Simulation summary

With MS0, we obtain for Pb at the Ge position (Pb_Ge) (site 3 of 3) in K₂Cu₃Ge₅O₁₄ [P-1] (1 in 5) (remark: doubtful: it includes the strain energy of another functional's geometry) an energy of substitution of 3.76 eV.

With SevenNet-l3i5 (machine-learned potential), we obtain for P at the N position (P_N) (site 1 of 2) in Zr₃CN₂ [P-6m2] (1 in 12) an energy of substitution of 1.43 eV.

Calculations on Y at the Zr position (Y_Zr) (site 1 of 2) in ordered Hf₀.₂Zr₀.₈Co [P4/mmm] (1 in 16) with MACE-MPA-0 (machine-learned potential) yield an energy of substitution of 0.37 eV.

With HSE, we obtain for Au at the Pt position (Au_Pt) in La₆Ir₂PtNi [R3] (1 in 4) (remark: doubtful: it includes the strain energy of another functional's geometry) an energy of substitution of 1.18 eV.

With vdW-DF-cx, we obtain for Ru at the Ta position (Ru_Ta) (7-fold site) in Ta₃B₄ [Immm] (1 in 15) (remark: doubtful: it includes the strain energy of another functional's geometry) an energy of substitution of 1.69 eV.

Calculations on Si at the C position (Si_C) in Ti₃AuC [Pm-3m] (1 in 8) with AM05 (remark: doubtful: it includes the strain energy of another functional's geometry) yield an energy of substitution of 4.36 eV.

With GGA-PBEsol, we obtain for Sn at the Pb position (Sn_Pb) in FrPbF₃ [R3c] (1 in 6) an energy of substitution of 0.19 eV.

With GGA-PBEsol, we obtain for Ag at the Ta position (Ag_Ta) in 6H-Ba₄Ta₂O₉ [P6₃/m] (1 in 4) an energy of substitution of 12.01 eV.

Calculations on Pt substituting for Al in AlSb [F-43m] (1 in 27) with DFT-LDA (remark: doubtful: it includes the strain energy of another functional's geometry) yield an energy of substitution of 1.06 eV.

With r²SCAN, we obtain for In substituting for Ga in Sr6RhGa2 [P31m] (1 in 6) an energy of substitution of -0.33 eV.

With r2SCAN+rVV10+SOC, we obtain for Sn at the Ge position (Sn_Ge) in BaPdSiGe₂ [I4mm] (1 in 10) (remark: doubtful: it includes the strain energy of another functional's geometry) an energy of substitution of 0.06 eV.

With HSE, we obtain for P at the As position (P_As) in BaNbNiAs₂ [I-4m2] (1 in 10) an energy of substitution of -0.33 eV.

With DFT-LDA, we obtain for Mn at the Co position (Mn_Co) in Ti₃NbRu₃Co [Amm2] (1 in 4) (remark: doubtful: it includes the strain energy of another functional's geometry) an energy of substitution of -0.31 eV.

With SevenNet-0 (machine-learned potential), we obtain for Pb at the Tl position (Pb_Tl) in Li₂Tl [Cmcm] (1 in 12) an energy of substitution of -0.24 eV.

Calculations on Cd substituting for In in Ba2AuInO4 [P4/mmm] (1 in 4) with GGA-PBEsol yield an energy of substitution of 2.43 eV.

Calculations on Ge at the Sb position (Ge_Sb) in La₃Co₃Sb [P6₃/m] (1 in 4) with HSE (remark: doubtful: the cells may be in different spin or electronic states, so their differences needn't come from the stated change) yield an energy of substitution of 0.88 eV.